Simulation summary

r²SCAN gives a Ga atom (bonded to 4 O; 3.98 Å from the defect) at an O vacancy (charge +2; the missing O was bonded to 1 In, 1 Ga and 1 Zn; nearest metals In at 2.3 Å, Zn at 2.4 Å, Ga at 2.7 Å, Zn at 2.9 Å and Zn at 3.5 Å) in amorphous InGaZnO4 of low density (4.75 g/cm³) (remark: such values missed their lab check; a learned potential made the glass; includes a lasting rearrangement of the glass) a ⁷¹Ga quadrupolar coupling constant C_Q of -17.3 MHz and a ηQ of 0.22.